orthorhombic K<sub>3</sub>NpO<sub>6</sub>H<sub>2</sub> (No. 56) was studied in r2SCAN, where its mean atoms-in-molecules (AIM) charge on K equals 0.86 e, its mean atoms-in-molecules (AIM) charge on Np equals 2.91 e, its mean atoms-in-molecules (AIM) charge on O equals -1.11 e and its mean atoms-in-molecules (AIM) charge on H equals 0.57 e.
Within r2SCAN, BaSr(SeO3)2 (R-3) is found to have a mean atoms-in-molecules (AIM) charge on Ba of 1.71 e, a mean atoms-in-molecules (AIM) charge on Sr of 1.66 e, a mean atoms-in-molecules (AIM) charge on Se of 1.97 e and a mean atoms-in-molecules (AIM) charge on O of -1.22 e.